Computed values

Within SevenNet-0 (machine-learned potential), NbGa [Cmcm] (-1.5% biaxial strain in the (010) plane, other dimensions held) is found to have a lowest optical phonon at the zone centre (negative if imaginary) of 65.74 cm⁻¹. Within SevenNet-0 (machine-learned potential), NaInSnF6 [P312, trigonal] (+1% biaxial strain in the (0001) plane, other dimensions held) is found to have a lowest optical phonon at the zone centre (negative if imaginary) of 40.34 cm⁻¹. In2Al3PAs4 [I-4m2, tetragonal] was studied in DFT (LDA), where its lowest optical phonon at the zone centre (negative if imaginary) equals 48.41 cm⁻¹. H2HgNCl [Pmma] (-1% uniaxial strain along [010]) was studied in MACE-MPA-0+D3(BJ) (machine-learned potential), where its lowest optical phonon at the zone centre (negative if imaginary) equals 40.29 cm⁻¹. Within vdW-DF2, ordered GaTe0.5Se0.5 [P-6m2, hexagonal] (+1.2% uniaxial strain along [11-20]) is found to have a lowest optical phonon at the zone centre (negative if imaginary) of 10.57 cm⁻¹. Within PET-MAD-S 1.6+D3(BJ) (machine-learned potential), YGe2NbO8 [I-4, tetragonal] is found to have a lowest optical phonon at the zone centre (negative if imaginary) of 147.6 cm⁻¹, a mean lattice thermal conductivity at 300 K of 6.600 W/(m K), a lattice thermal conductivity across the c axis at 300 K of 7.808 W/(m K), a lattice thermal conductivity along the c axis at 300 K of 4.184 W/(m K) and a mean lattice thermal conductivity at 300 K with a single isotope of each element of 6.642 W/(m K). RbIn2TlSe4 [P-6m2, hexagonal] was studied in DFT-r2SCAN, where its lowest optical phonon at the zone centre (negative if imaginary) equals 33.07 cm⁻¹, its mean electronic relative permittivity equals 7.685 and its long-wavelength refractive index (mean over directions) equals 2.772. Ca2CoO3 [Immm, orthorhombic] was studied in rigid-ion Morse (force field) (remark: doubtful: it relaxed to a cell whose proportions differ from the given one's by over 8%), where its lowest optical phonon at the zone centre (negative if imaginary) equals -119.7 cm⁻¹. ordered Hg0.5Zn0.5S [Pmn21, orthorhombic] was studied in DFT-PBEsol, where its lowest optical phonon at the zone centre (negative if imaginary) equals 25.61 cm⁻¹ and its mean lattice thermal conductivity at 300 K equals 2.125 W/(m K). Within PET-OMAD-S (machine-learned potential), Sr2Ir2GaGe [P4mm, tetragonal] is found to have a lowest optical phonon at the zone centre (negative if imaginary) of 96.00 cm⁻¹. RhCu2In [P4/mmm] was studied in DFT-HSE06, where its lowest optical phonon at the zone centre (negative if imaginary) equals 123.8 cm⁻¹. Within DFT-HSE06, Nb3Ru4Al [I4/mmm, tetragonal] is found to have a lowest optical phonon at the zone centre (negative if imaginary) of 132.4 cm⁻¹.